{"compound": "interstitial O atom near the interface of Al2O3 with Al0.25Ga0.75N(0001)", "system": "0.9 Å into the amorphous Al2O3 from interface 1, the Ga face, (0001), of Al0.25Ga0.75N against Al2O3, bonded to 3 Al at charge +1, bonded to 3 Al at charge -2", "method": "TASK", "remark": "one site in one model; the defect moves or rebonds away from this site; the same calculation in HSE06 missed its lab check", "Fermi level position above the Al0.25Ga0.75N VBM where the stable charge state changes between 0 and -2 [eV]": 1.08}
{"compound": "(Si2Ga)≡N• dangling bond near the Si3N4/polar Al0.25Ga0.75N interfaces", "system": "1.3 Å inside a-Si3N4, from interface 1, the metal face (0001) of Al0.25Ga0.75N against Si3N4", "method": "r2SCAN meta-GGA", "remark": "one site in one model; the glass itself may hold the carrier; the carrier is trapped on other atoms nearby; the same calculation in HSE06 missed its lab check", "Fermi level position above the Al0.25Ga0.75N VBM where the stable charge state changes between 0 and -1 [eV]": 0.81}
{"compound": "Ga on Si's site near the interface of SiO2 on the polar faces of Al0.25Ga0.75N", "system": "1.2 Å into the amorphous SiO2 from interface 2, the N face, (000-1), of Al0.25Ga0.75N against SiO2, at a site bonded to 1 N + 3 O", "method": "HISS", "remark": "one site in one model; a metastable level in HSE06; the same calculation in HSE06 missed its lab check", "Fermi level position above the Al0.25Ga0.75N VBM where the stable charge state changes between 0 and -1 [eV]": 1.09}